Calculated properties

diamond cubic Si [Fd-3m], C on Si's site next to interstitial C, charge 0, spin 1, about D2d symmetry, nucleus: Si with 1 C at 1.90 Å and 3 Si at 2.35 to 2.43 Å, 1.9 Å from the atom with the most spin, mean of 4 alike by DFT-HSE06 (remark: the isotropic part lacks core polarization) -> principal ²⁹Si hyperfine value (smallest in size) -35.7 MHz, principal ²⁹Si hyperfine value (middle in size) -37.5 MHz, principal ²⁹Si hyperfine value (largest in size) -46.0 MHz
bare TaC(100), surface C atom (bonded to 6 Ta; 2.2 Å below the surface's top heavy atom; one of 13 alike) by r²SCAN+rVV10 -> shortest bond length C-Ta 2.07 Å, longest bond length C-Ta 2.25 Å
Ru(0001) with 1 ML of H in fcc sites, N atom (in C10H31N5Ta, which has no bond to the surface; bonded to 2 C and Ta; N-C 1.45 Å, N-Ta 1.99 Å; one of 3 alike) of reacted Ta(NMe2)5 (turned into C10H31N5Ta (with H from the slab, with no bond to the surface)), coverage 0.99 per nm² by r²SCAN ΔSCF on r²SCAN+rVV10 geometries (remark: its lab check passed, but had no case like this; other products may be lower; the hole is probably overscreened in this small cell; a charge-transfer final state, so the main line may lie higher) -> core-level N 1s binding energy (from the Fermi level, calibrated to one measured line) 400.07 eV
surface reaction H2* + F* → HF* + H* on the Al/Rh-terminated RhAl(110) surface by harmonic transition-state theory on RPBE//rev-vdW-DF2 -> log10 of the forward rate constant in s⁻¹ (200 °C, per site at unit coverages) 5.9, log10 of the forward rate constant in s⁻¹ (300 °C, per site at unit coverages) 7.1, log10 of the forward rate constant in s⁻¹ (400 °C, per site at unit coverages) 7.9, log10 of the backward rate constant in s⁻¹ (300 °C, per site at unit coverages) 10.6
Mo(110) with 8.0 O per nm² on its terrace, etch step *MoO2 + *O → MoO3(g) (the Mo is an adatom, and takes O from the terrace), 1.12 nm² cell by rev-vdW-DF2//r²SCAN+rVV10 (remark: not checked against measurements) -> reaction energy (to the separated products) 5.12 eV, reaction energy (to the adsorbed products, before desorption) 0.35 eV, desorption energy of the gaseous product 4.77 eV, reaction energy (to the adsorbed product in its lowest form found) 0.02 eV, desorption energy of the gaseous product (from its lowest adsorbed form found) 5.10 eV
aqueous cleavage of the Si-O bond of Si(CH3)(OCH3)(CH2OC(O)(C(CH3)(=CH2)))-OCH3 by acid hydrolysis with H3O⁺, 3 further explicit waters, etchant at 1 mol/L, associative path by ωB97M-V/C-PCM//B3LYP-D4 (remark: this method missed its lab check; probably too high, as the hydronium must stay beside the bond) -> Gibbs energy barrier at 25 °C (largest rise from the reactants or any minimum reached first) 71.6 kJ/mol, log10 of the Eyring rate per bond in s⁻¹ (25 °C, 1 mol/L of etchant) 0.3
monoclinic HfO2 [P21/c], F on O's site, charge -1, at a 3-fold site of O, C1 symmetry, atom: the defect's F, with 3 Hf and 2 O as neighbours by HSE06 at r²SCAN's lattice -> single-atom (Einstein) wavenumber (stiffest axis, with all other atoms held) 430 cm-1
isolated system of one neutral zirconium atom and one neutral rhodium atom, lowest electronic state found, spin-unrestricted by scalar-relativistic r²SCAN -> net number of unpaired spins (1.4 Å apart) 1, net number of unpaired spins (1.5 Å apart) 1, net number of unpaired spins (1.6 Å apart) 1, net number of unpaired spins (1.8 Å apart) 1, net number of unpaired spins (2 Å apart) 1